First-principles data

Q: What does r2SCAN give for orthorhombic Sr2CmO4 (#55)?
A: The ⟨q_Bader⟩(Sr) is 1.58 e, the average Bader charge of Cm is 2.22 e and the ⟨q_Bader⟩(O) is -1.34 e.

Q: What does r2SCAN give for Ca3Mg4Pt4 (Immm)?
A: The ⟨q_Bader⟩(Ca) is 1.39 e, the ⟨q_Bader⟩(Mg) is 1.49 e and the ⟨q_Bader⟩(Pt) is -2.53 e.

Q: What does r2SCAN give for rhombohedral SrRuIr2Ga4 (#166)?
A: The ⟨q_Bader⟩(Sr) is 1.40 e, the ⟨q_Bader⟩(Ru) is -0.45 e, the ⟨q_Bader⟩(Ir) is -1.30 e and the ⟨q_Bader⟩(Ga) is 0.41 e.

Q: What does r2SCAN+rVV10 give for triclinic C16H14Br2S2 (#1)?
A: The ⟨q_Bader⟩(C) is -0.04 e, the ⟨q_Bader⟩(H) is 0.06 e, the ⟨q_Bader⟩(S) is -0.02 e and the ⟨q_Bader⟩(Br) is -0.10 e.

Q: What does r2SCAN give for tetragonal NbFe2Ni (#123)?
A: The ⟨q_Bader⟩(Nb) is 1.04 e, the ⟨q_Bader⟩(Fe) is -0.19 e and the ⟨q_Bader⟩(Ni) is -0.66 e.

Q: What does r2SCAN+U give for orthorhombic TlCo2PaO6 (#63)?
A: The ⟨q_Bader⟩(Tl) is 0.81 e, the ⟨q_Bader⟩(Co) is 1.63 e, the ⟨q_Bader⟩(Pa) is 3.03 e and the ⟨q_Bader⟩(O) is -1.18 e.

Q: What does r2SCAN+rVV10 give for trigonal BaAg3Sb2 (#164)?
A: The ⟨q_Bader⟩(Ba) is 1.25 e, the ⟨q_Bader⟩(Ag) is -0.04 e and the ⟨q_Bader⟩(Sb) is -0.56 e.

Q: What does r2SCAN+rVV10 give for tetragonal Rb2PtH2 (#139)?
A: The ⟨q_Bader⟩(Rb) is 0.78 e, the ⟨q_Bader⟩(Pt) is -0.76 e and the ⟨q_Bader⟩(H) is -0.40 e.

Q: What does r2SCAN give for tetragonal Sc2RuZn2 (#139)?
A: The ⟨q_Bader⟩(Sc) is 1.48 e, the ⟨q_Bader⟩(Ru) is -1.89 e and the ⟨q_Bader⟩(Zn) is -0.54 e.

Q: What does r2SCAN+rVV10 give for C19H11Br2NO (P-1)?
A: The ⟨q_Bader⟩(C) is 0.10 e, the ⟨q_Bader⟩(H) is 0.07 e, the ⟨q_Bader⟩(O) is -1.19 e, the ⟨q_Bader⟩(N) is -1.31 e and the ⟨q_Bader⟩(Br) is -0.10 e.

Q: What does r2SCAN give for orthorhombic Ca3Ag2In (#65)?
A: The ⟨q_Bader⟩(Ca) is 1.33 e, the ⟨q_Bader⟩(Ag) is -1.29 e and the ⟨q_Bader⟩(In) is -1.41 e.

Task: estimate the r2SCAN result for Hf2FeAl (P4/mmm).
Answer: ⟨q_Bader⟩(Hf) 1.03 e, ⟨q_Bader⟩(Fe) -1.20 e and ⟨q_Bader⟩(Al) -0.87 e

Task: estimate the r2SCAN+U result for tapiolite iron(II) tantalate.
Answer: ⟨q_Bader⟩(Fe) 1.54 e, ⟨q_Bader⟩(Ta) 3.06 e and ⟨q_Bader⟩(O) -1.28 e

Q: What does r2SCAN+rVV10 give for triclinic C36H30O6 (#2)?
A: The ⟨q_Bader⟩(C) is 0.14 e, the ⟨q_Bader⟩(H) is 0.06 e and the ⟨q_Bader⟩(O) is -1.15 e.

Task: estimate the r2SCAN result for cubic MgPdPtIn (#216).
Answer: ⟨q_Bader⟩(Mg) 1.63 e, ⟨q_Bader⟩(Pd) -0.79 e, ⟨q_Bader⟩(Pt) -1.50 e and ⟨q_Bader⟩(In) 0.67 e

Task: estimate the r2SCAN result for La2MgCu3Ge4 (P-4m2).
Answer: ⟨q_Bader⟩(La) 1.53 e, ⟨q_Bader⟩(Mg) 1.55 e, ⟨q_Bader⟩(Cu) -0.32 e and ⟨q_Bader⟩(Ge) -0.91 e

Q: What does r2SCAN give for orthorhombic Mg14CrSn (#38)?
A: The ⟨q_Bader⟩(Cr) is -2.98 e and the ⟨q_Bader⟩(Sn) is -2.69 e.

Q: What does r2SCAN+rVV10 give for Rb4VS4 (P42/nmc)?
A: The ⟨q_Bader⟩(Rb) is 0.81 e, the ⟨q_Bader⟩(V) is 1.56 e and the ⟨q_Bader⟩(S) is -1.20 e.

Task: estimate the r2SCAN result for cubic Ca3YAu4 (#229).
Answer: ⟨q_Bader⟩(Ca) 1.39 e, ⟨q_Bader⟩(Y) 1.72 e and ⟨q_Bader⟩(Au) -1.47 e

Q: What does r2SCAN+rVV10 give for triclinic C25H32F6NO2PRu (#1)?
A: The ⟨q_Bader⟩(N) is -1.31 e, the ⟨q_Bader⟩(H) is 0.09 e, the ⟨q_Bader⟩(Ru) is 0.76 e, the ⟨q_Bader⟩(C) is 0.04 e, the ⟨q_Bader⟩(P) is 3.99 e and the ⟨q_Bader⟩(O) is -1.20 e.

Q: What does r2SCAN+rVV10 give for PrFe(CN)6·4H2O (Cmcm)?
A: The ⟨q_Bader⟩(Pr) is 2.38 e, the ⟨q_Bader⟩(Fe) is 1.22 e, the ⟨q_Bader⟩(C) is 0.88 e, the ⟨q_Bader⟩(O) is -1.25 e, the ⟨q_Bader⟩(N) is -1.49 e and the ⟨q_Bader⟩(H) is 0.63 e.

Q: What does r2SCAN give for tetragonal YVFe2 (#123)?
A: The ⟨q_Bader⟩(Y) is 1.25 e, the ⟨q_Bader⟩(V) is 0.75 e and the ⟨q_Bader⟩(Fe) is -1.00 e.

Task: estimate the r2SCAN result for rhombohedral La2NiAl (#160).
Answer: ⟨q_Bader⟩(La) 0.86 e, ⟨q_Bader⟩(Ni) -1.67 e and ⟨q_Bader⟩(Al) -0.05 e

Task: estimate the r2SCAN result for Pd6Cu2Zn (C2/m).
Answer: ⟨q_Bader⟩(Pd) -0.17 e, ⟨q_Bader⟩(Cu) 0.25 e and ⟨q_Bader⟩(Zn) 0.54 e